Calculated properties

At the GGA-PBE level, MgGaAlO4 (Imma) (+1% biaxial strain in the (001) plane) shows a mean electron mass of 0.32 m_e.